DFT results

## WMoC [P3m1, trigonal]
PET-OMat-S (machine-learned potential) results
volume: 12.6 Å³ per atom

## Na2TaNbO6 [P4/mmm, tetragonal]
PBE results
density: 5.488 g/cm³
mean distance to the nearest neighbour: 2.152 Å
lattice constant a: 5.625 Å
lattice constant c: 3.977 Å
mean distance from the Na site to its 12 nearest neighbours: 2.812 Å

## V2CSi [R-3m, rhombohedral], cell parameters taken from Nb2CSi
PBEsol results
mean distance to the nearest neighbour: 2.278 Å
mean distance from the V site to its 3 nearest neighbours: 2.075 Å

## wurtzite beryllium sulphide
PBE results
density: 2.349 g/cm³
mean distance to the nearest neighbour: 2.110 Å
lattice constant a: 3.439 Å
lattice constant c: 5.667 Å
mean distance from the S site to its 4 nearest neighbours: 2.113 Å
experiment: BeS (ZnS type, F-43m): density 2.36 g/cm³